First-principles data

Within r2SCAN, platinum (Pt) [Fm-3m] (in shear on (111) along [1-10], other stresses relaxed) (remark: a lower, probably false magnetic state was set aside) is found to have a length of the most stretched Pt–Pt bond at 5.2% shear strain of 2.877 Å and a length of the most stretched Pt–Pt bond at 7% shear strain of 2.914 Å. Within LC-ωPBE-D3(BJ)/SMD//B3LYP-D4 with no outer waters, the aqueous half-reaction [RuO2F2(H2O)] + H2O + 2 H⁺ + 2 e⁻ ⇌ [RuF2(OH)2(H2O)2] (remark: the same calculation in ωB97M-V/SMD missed its lab check; the method's mean absolute error on like measurements is 0.44 V) is found to have a standard electrode potential vs SHE of 1.48 V. an adatom of Y on free-standing monolayer 2H-WS2 was studied in r2SCAN+rVV10 (remark: the same atoms are lower as another defect; not checked against measurements), where its formation energy of the neutral defect relative to hcp Y equals 2.30 eV. Within PBE0-D3(BJ), gaseous SiH(OMe)3 is found to have a dipole moment μ of 1.27 D, a highest occupied molecular orbital (HOMO) energy of -8.22 eV, a computed frontier orbital energy gap of 8.08 eV, a zero-point vibrational energy (ZPVE) of 360.3 kJ mol⁻¹, a S°(298 K) of 430 J/(mol K) and a strongest IR band position (harmonic) of 1148 cm-1. L10 IrNb was studied in r2SCAN (remark: not checked against measurements; the lattice has imaginary phonons at 295 K in one or more functionals), where its open-sheet share of the Fermi surface area equals 50 % and its fraction of the total Fermi surface area in closed hole pockets equals 51 %. Ru(i) in diniobium nitride (Nb2N) [P-31m] was studied in PBEsol on r2SCAN geometries (remark: not checked against measurements; a lower, disordered structure isn't counted), where its dissolution energy of Ru, referenced to bulk Ru equals 6.07 eV. Within PBEsol ΔSCF on HSE06 geometries, an O atom (bonded to 1 Al at 1.82 Å and 2 Hf at 2.07 to 2.17 Å; 1.6 Å from the defect's centre; 1.3 Å into the amorphous HfO2 from the interface) at an O vacancy (charge +1; spin moment 1 μB; 1.7 Å into the amorphous HfO2 from the interface) in a stack of amorphous HfO2 on an amorphous Al2O3 substrate (remark: atoms' shifts narrowly missed their lab check; one small model of the interface; the mean of any spin-split line; includes a wider rearrangement of the stack; the carrier is trapped on other atoms nearby) is found to have an EB(O 1s, with defect) − EB(O 1s, same atom without defect) of -0.20 eV. Sn-substituted Si3Ge (P-4m2, 6.25% of Ge atoms replaced, dopant density 7.5×10²⁰ cm⁻³) (ordered alloy, periodic array of neutral dopants, at the undoped r2SCAN lattice, no spin-orbit coupling) was studied in TASK on r2SCAN geometries (remark: the same calculation in HSE06 missed its lab check), where its computed ΔEg on doping (host-like band edges) equals -0.038 eV. Within rev-vdW-DF2, the RuCl dissociation step (RuCl(a) → Ru(a) + Cl(a)) on Ru(0001) with an existing oxygen adlayer of 11.8 atoms/nm² (1.02 nm² cell) (remark: this method puts whole depositions too far uphill) is found to have a reaction energy at infinite separation of the adsorbed species of 0.54 eV. amorphous Ta2N (melt-quenched) was studied in r2SCAN on PBEsol geometries (remark: a learned potential made the glass), where its DOS at EF equals 0.42 states/(eV atom) and its energy above the P-3m1 crystal equals 0.267 eV/atom. N(C) in 3C-silicon carbide (charge +1, no free-carrier scattering, 1e20 defects/cm³) was studied in r2SCAN + T-matrix and Boltzmann transport (remark: this method missed its lab check on dopants that give free carriers; the defect's scattering is probably a little low; the change in the bonds probably reaches beyond the atoms calculated), where its mean phonon-defect scattering rate at 2 THz (force-constant perturbation only) equals 0.0015 ns⁻¹, its mean phonon-defect scattering rate at 3 THz (force-constant perturbation only) equals 0.0091 ns⁻¹, its mean phonon-defect scattering rate at 4 THz (force-constant perturbation only) equals 0.037 ns⁻¹, its mean phonon-defect scattering rate at 6 THz (force-constant perturbation only) equals 0.31 ns⁻¹, its mean phonon-defect scattering rate at 8 THz (force-constant perturbation only) equals 1.7 ns⁻¹ and its mean phonon-defect scattering rate at 12 THz (force-constant perturbation only) equals 11 ns⁻¹. Within ωB97M-V/SMD//B3LYP-D4, the aqueous-phase hydrolysis of the Ge-Si linkage by water in the Ge(SiH3)2F-SiH3 cluster representing SiGe (3 further explicit waters, in pure water, associative path) (remark: this method missed its lab check) is found to have a free energy of the pre-reaction complex with respect to the isolated reactants at 25 °C of 13.0 kJ mol⁻¹, a Gibbs energy change from the separated reactants to transition state 2 (Ge–Si bond scission accompanied by 2 hydrogen transfers) at 25 °C of 166.2 kJ mol⁻¹ and a G(product complex) − G(separated reactants) at 25 °C of 0.8 kJ mol⁻¹. Within rev-vdW-DF2, adsorbed NH2 on the Co/Si-terminated (110) surface of CoSi2 (1.21 nm² cell) (remark: not checked against measurements; the surface itself rearranges; at best metastable in rev-vdW-DF2) is found to have an E_form per adsorbate (mean, 14.0 nm⁻², reference states NH3(g), H2(g)) of -0.19 eV. Within PBE0-D3(BJ)/SMD//B3LYP-D4 with no outer waters, the aqueous conversion of [CaCl(OH)(H2O)5] (distorted pentagonal bipyramidal, singlet) to [CaCl(OH)(H2O)4] (octahedral, singlet) (balanced by liquid water) (remark: not checked against measurements) is found to have a ΔG° at 25 °C of -6.6 kJ mol⁻¹. Within r2SCAN+rVV10, the reaction Ru(tmm)(CO)3 → C7H5O3Ru* + H* (by C-H scission; Ru(tmm)(CO)3 = tricarbonyl(trimethylenemethane)ruthenium) on OH-covered Cu2O(100) (5.6 bridging OH per nm²), a model for native Cu oxide (1.43 nm² cell) (remark: this method missed its lab check on barriers; a lower path may exist) is found to have an Ea from the adsorbed state of 1.55 eV and an ETS relative to the separated reactants of 0.83 eV. the gas-phase reaction MoOF4 + Si(CH3)(OSiH3)3 → MoO(CH3)F3 + SiF(OSiH3)3 (second reactant: a molecular model of a methyl; surface modeled: a low-k organosilicate) was studied in ωB97X-D3(BJ), where its interatomic distance R(Mo-C) of the newly created bond in the first product equals 2.11 Å, its Mo-C Mayer BO (bond formed, product 1) equals 1.09, its Hirshfeld charge of Mo in the first product equals 1.04 e, its distance between the newly bonded Si and F atoms in the second product equals 1.58 Å, its MBO of the newly formed Si–F bond in product 2 equals 1.22 and its Hirshfeld charge of the reaction-site Si atom in the second product equals 0.63 e.